First-principles data

Formula & Symmetry & System & Theory & Bader charge of Sb (in the lowest state) [e] & Magnetic moment of Sb (in the lowest state) [μB] & Relaxation volume (in the lowest state) [Å³] & Shortest Sb-Nb distance (in the lowest state) [Å] & Shortest Sb-N distance (in the lowest state) [Å] \\
\hline
diniobium nitride & P$\bar{3}$1m & vacancy-mediated migration of antimony, on Nb's site, paired with a vacancy of Nb & DFT (r2SCAN) & -0.81 & 0 & 3.5 & 2.65 & 3.17 \\